First-principles data

At the rev-vdW-DF2 level, the reaction Cu(Me-amd)* → Cu(CH3NC(CH3)NCH2)* + H* on Al-terminated θ-CuAl2(001) precovered with 15.7 Al per nm² (1.46 nm² cell, Me-amd: N,N'-dimethylacetamidinate) (remark: this method missed its lab check on clean surfaces' barriers; the surface itself rearranges; the clean surface was searched harder than the layer; no saddle was found on the path; the clean surface's value is doubtful) shows a shift in the gas-referenced energy maximum of the proposed path relative to the clean surface of 0.46 eV.
According to optB88-vdW//rev-vdW-DF2, I elimination from adsorbed TaI5 to adsorbed TaI4 on Al-terminated Al3Ta(110) already carrying 5.7 I/nm² (surface cell area 1.4 nm²) (remark: the same calculation in rev-vdW-DF2 missed its lab check on clean surfaces' barriers; the layer rearranges into a higher form than its reference, and a lower one may exist; no saddle was found on the path; it binds differently on the clean surface) has a shift in the gas-referenced energy maximum of the proposed path relative to the clean surface of 2.19 eV.
At the r2SCAN+rVV10//rev-vdW-DF2 level, the reaction Ru(chd)(CO)3* → Ru(cyclo[CH2CHCHCHCHCH])(CO)3* + H* on Al-terminated RuAl(100) precovered with 4.3 C2H5 per nm² (1.61 nm² cell, chd: 1,3-cyclohexadiene) (remark: the same calculation in rev-vdW-DF2 missed its lab check on clean surfaces' barriers; the barrier may be too high, as the path starts above the reactants' lowest state; no saddle was found on the path; it binds differently on the clean surface) shows a shift in the gas-referenced energy maximum of the proposed path relative to the clean surface of 1.96 eV.